## IrWO5 in Amm2, N substituting for O (next to 2 Ir and 1 W), 1 in 20
DFT-PBEsol results
remark: doubtful
energy of substitution: 2.4 eV

## Cu3Au-type Pt₃In, Ti_In defect, substituted fraction x = 1/8
DFT-HSE06 results
remark: doubtful
energy of substitution: -2.4 eV

## Bi₃InSe₆ in Cm, Si_Bi defect (site 1 of 3), substituted fraction x = 1/9
HSE06+D3(BJ) results
remark: doubtful: it includes the strain energy of another functional's geometry
energy of substitution: 1.0 eV

## CaPtZnAl₂ in I4mm, Au_Zn defect, substituted fraction x = 1/9
DFT-HSE06 results
energy of substitution: -0.9 eV

## SrAu₂Ag₂ in I4/mmm, Pd_Ag defect, substituted fraction x = 1/10
DFT-r2SCAN results
energy of substitution: -0.3 eV

## CaInB₂O₆ in R3̄, Ga_In defect, substituted fraction x = 1/4
MACE-MPA-0 (machine-learned potential) results
energy of substitution: -0.3 eV

## MgPd₃O₆ in Cmmm, Li_Mg defect, substituted fraction x = 1/4
r²SCAN+D3(BJ)-ATM results
energy of substitution: 3.1 eV

## tetragonal Cu₂CdGeSe₄, Pd_Ge defect, substituted fraction x = 1/5
PET-OMat-S (machine-learned potential) results
energy of substitution: 1.1 eV

## InAlAsSb in R3m, Zn substituting for Al, 1 in 7
TPSS results
remark: doubtful: it includes the strain energy of another functional's geometry
energy of substitution: 0.9 eV

## cuprite (Cu₂O), Ga_Cu defect, substituted fraction x = 1/16
DFT-HSE06 results
remark: doubtful: it includes the strain energy of another functional's geometry
energy of substitution: 0.5 eV

## primitive tetragonal YRh₄B₄, N_B defect, substituted fraction x = 1/16
DFT-HSE06 results
energy of substitution: 1.6 eV

## MgPtSi in Pnma, Sn substituting for Si, 1 in 16
DFT-r2SCAN results
energy of substitution: 0.7 eV

## MgY₃Cu₈ in Cm, Pd_Cu defect (site 3 of 4), substituted fraction x = 1/24
PET-OMAD-S (machine-learned potential) results
energy of substitution: -1.1 eV

## SrRh₄P₃ in P4/mmm, S_P defect (4-fold site), substituted fraction x = 1/12
DFT-r2SCAN results
energy of substitution: 0.4 eV

## Ta₄SiSe₈ in F4̄3m, As_Si defect, substituted fraction x = 1/4
DFT-r2SCAN results
energy of substitution: 0.0 eV

## WMo₃Se₆Te₂ in Pmm2, Sb_Te defect, substituted fraction x = 1/4
r²SCAN+D3(BJ) results
energy of substitution: 1.4 eV